non-crystalline In–Ga–Zn oxide with [In]:[Ga]:[Zn] = 1:2:1, O atom (bonded to 1 In, 1 Ga and 1 Zn; 3.35 Å from the defect) at interstitial H (charge -1; as a hydroxyl; nearest metals Ga at 2.4 Å, Zn at 2.6 Å, In at 3.0 Å, Ga at 3.1 Å and Ga at 3.5 Å)
functional: HSE06 on r2SCAN geometries
remark: such values missed their lab check; a learned potential made the glass; it may ionize in a larger cell; metals trap two of the electrons, and in HSE06 such forms are almost never as stable as charge +1
oxygen-17 quadrupolar coupling C_Q: 3.85 MHz

amorphous In-Ga-O with In:Ga = 1:1, O atom (bonded to 2 In and 1 Ga; 2.78 Å from the defect) at an O vacancy holding two H (charge +2; as one H on metal and a hydroxyl; the missing O was bonded to 2 In and 1 Ga; nearest metals Ga at 1.8 Å, In at 2.3 Å, In at 2.9 Å, In at 3.7 Å and Ga at 3.7 Å)
functional: r2SCAN meta-GGA
remark: such values missed their lab check; a learned potential made the glass
oxygen-17 quadrupolar coupling C_Q: 6.01 MHz
asymmetry parameter of the nuclear quadrupole interaction: 0.42

non-crystalline In–Ga–Zn oxide with [In]:[Ga]:[Zn] = 10:1:1, O atom (bonded to 3 In and 1 Zn; to 3 In without the defect; 2.79 Å from the defect) at interstitial H (charge -1; as H on metal; nearest metals In at 1.8 Å, In at 2.8 Å, Zn at 2.9 Å, Ga at 3.2 Å and In at 3.2 Å)
functional: LAK on r2SCAN geometries
remark: such values missed their lab check; a learned potential made the glass; usually not the lowest form at this charge; includes a lasting rearrangement of the glass
oxygen-17 quadrupolar coupling C_Q: 2.37 MHz

amorphous InGaZnO4 quenched at 3 K/ps, O atom (bonded to 2 In and 2 Zn; to 1 In and 2 Zn without the defect; 2.53 Å from the defect) at an O vacancy with one H 2.2 Å away (charge -1; as H on metal; the missing O was bonded to 1 In, 1 Ga and 2 Zn; the metals nearest to the vacant site are Ga at 1.7 Å, Zn at 1.8 Å, Zn at 2.3 Å, In at 2.4 Å and Zn at 2.9 Å)
functional: HSE06 on r2SCAN geometries
remark: such values missed their lab check; a learned potential made the glass; metals trap two of the electrons, and in HSE06 such forms are almost never as stable as charge +1
oxygen-17 quadrupolar coupling C_Q: -3.46 MHz

non-crystalline In–Ga–Zn oxide with [In]:[Ga]:[Zn] = 5:1:6, O atom (bonded to 2 In, 1 Ga and 1 Zn at 1.86 to 2.35 Å), no defects, quench #5
functional: LAK on r2SCAN geometries
remark: such values missed their lab check; a learned potential made the glass
oxygen-17 quadrupolar coupling C_Q: 2.58 MHz

non-crystalline In–Ga–Zn oxide with [In]:[Ga]:[Zn] = 2:1:3, O atom (bonded to 2 In and 1 Zn; to 2 In and 2 Zn without the defect; 2.03 Å from the defect) at interstitial H (charge +1; as a hydroxyl; nearest metals Zn at 2.2 Å, Zn at 2.4 Å, Zn at 2.4 Å, Zn at 2.5 Å and Zn at 3.2 Å)
functional: LAK on r2SCAN geometries
remark: such values missed their lab check; a learned potential made the glass; includes a lasting rearrangement of the glass
oxygen-17 quadrupolar coupling C_Q: 3.96 MHz

amorphous Ga-Zn-O with Ga:Zn = 2:1, O atom (bonded to 2 Ga and 1 Zn at 1.82 to 1.92 Å), no defects, quench #8
functional: r2SCAN with semicore states
remark: such values missed their lab check; a learned potential made the glass
oxygen-17 quadrupolar coupling C_Q: 5.34 MHz

non-crystalline In–Ga–Zn oxide with [In]:[Ga]:[Zn] = 5:1:3, O atom (bonded to 2 In and 1 Ga at 1.81 to 2.16 Å), no defects, quench #5
functional: r2SCAN with semicore states
remark: such values missed their lab check; a learned potential made the glass
oxygen-17 quadrupolar coupling C_Q: 5.29 MHz

non-crystalline In–Ga–Zn oxide with [In]:[Ga]:[Zn] = 2:1:2, O atom (bonded to 2 Ga and 2 Zn; 3.22 Å from the defect) at an O vacancy holding one H (charge +1; as H on metal; the missing O was bonded to 2 In and 1 Zn; nearest metals In at 2.1 Å, Zn at 2.5 Å, Zn at 2.6 Å, In at 2.7 Å and Zn at 3.2 Å)
functional: LAK on r2SCAN geometries
remark: such values missed their lab check; a learned potential made the glass
oxygen-17 quadrupolar coupling C_Q: 1.80 MHz

amorphous In-Zn-O with In:Zn = 2:1, O atom (bonded to 3 In and 1 Zn; 3.23 Å from the defect) at an O vacancy (charge +2; the missing O was bonded to 2 In and 1 Zn; nearest metals In at 2.4 Å, Zn at 2.6 Å, In at 2.8 Å, In at 3.0 Å and In at 3.1 Å)
functional: r2SCAN meta-GGA
remark: such values missed their lab check; a learned potential made the glass
oxygen-17 quadrupolar coupling C_Q: 1.99 MHz
asymmetry parameter of the nuclear quadrupole interaction: 0.65

amorphous In-Ga-O with In:Ga = 3:1, O atom (bonded to 4 In; 3.57 Å from the defect) at interstitial H (charge -1; as H on metal; nearest metals In at 1.8 Å, Ga at 2.1 Å, In at 2.7 Å, In at 2.9 Å and In at 3.3 Å)
functional: r2SCAN meta-GGA
remark: such values missed their lab check; a learned potential made the glass; usually not the lowest form at this charge; the sign means little, as η is near 1
oxygen-17 quadrupolar coupling C_Q: 2.43 MHz
asymmetry parameter of the nuclear quadrupole interaction: 0.92

non-crystalline In–Ga–Zn oxide with [In]:[Ga]:[Zn] = 3:1:1, O atom (bonded to 2 In and 2 Zn; 2.22 Å from the defect) at interstitial H (charge -1; as H on metal; nearest metals Zn at 1.7 Å, In at 1.8 Å, Zn at 2.8 Å, Ga at 3.1 Å and In at 3.2 Å)
functional: LAK on r2SCAN geometries
remark: such values missed their lab check; a learned potential made the glass; usually not the lowest form at this charge
oxygen-17 quadrupolar coupling C_Q: 2.89 MHz